DFT results

MACE-MPA-0 (machine-learned potential) predicts that orthorhombic Mo3RuCN in Imm2 (remark: without LO-TO splitting) has a top zone-centre optical mode of 479 cm^-1. DFT (PBEsol) gives tetragonal HfCrIr6 in P4/mmm (remark: without LO-TO splitting) a top zone-centre optical mode of 208 cm^-1. PET-OMat-S (machine-learned potential) predicts that orthorhombic Rb4ZrTiBi4 in I222 (remark: without LO-TO splitting) has a top zone-centre optical mode of 239 cm^-1. PET-MAD-S 1.6 (machine-learned potential) predicts that ScRu2P2 in I4/mmm (remark: without LO-TO splitting) has a top zone-centre optical mode of 464 cm^-1. DFT (PBEsol) gives Mg4IrPtIn2 in P-6m2 (remark: without LO-TO splitting) a top zone-centre optical mode of 306 cm^-1. PET-OMat-S (machine-learned potential) predicts that hexagonal KIrS2 in P63/mmc (remark: without LO-TO splitting) has a top zone-centre optical mode of 336 cm^-1. DFT (PBEsol) gives orthorhombic Hf2Co3NiSi4 in C222 (remark: without LO-TO splitting) a top zone-centre optical mode of 529 cm^-1. DFT (r2SCAN) predicts that hexagonal Ba4Ta2O9 in P63/m (uniaxial [1-100] strain of +2.4%, laterally clamped) (remark: without LO-TO splitting) has a top zone-centre optical mode of 788 cm^-1. DFT (r2SCAN) predicts that monoclinic SrSb4 in P21/c (remark: without LO-TO splitting) has a top zone-centre optical mode of 186 cm^-1. MACE-MPA-0 (machine-learned potential) predicts that cubic LaCu3O4 in Pm-3n (remark: without LO-TO splitting) has a top zone-centre optical mode of 489 cm^-1. EAM (force field) gives tetragonal Co4PtPd2Ni3 in P4mm (remark: without LO-TO splitting) a top zone-centre optical mode of 295 cm^-1. DFT (PBEsol) predicts that orthorhombic Nb3Mo13 in Amm2 (remark: without LO-TO splitting) has a top zone-centre optical mode of 279 cm^-1. PET-OMat-S (machine-learned potential) predicts that tetragonal Ag7Ni2 in I4/mmm (remark: without LO-TO splitting) has a top zone-centre optical mode of 204 cm^-1. PET-MAD-S 1.6 (machine-learned potential) gives orthorhombic CsMg2Zn2As3 in Pmmm (remark: without LO-TO splitting) a top zone-centre optical mode of 307 cm^-1. PET-OMat-S (machine-learned potential) gives tetragonal TaMnPd2 in I4/mmm (remark: not the ground state; without LO-TO splitting) a top zone-centre optical mode of 209 cm^-1. PET-OMat-S (machine-learned potential) predicts that rhombohedral Ga5NAs3P in R3m (remark: without LO-TO splitting) has a top zone-centre optical mode of 547 cm^-1.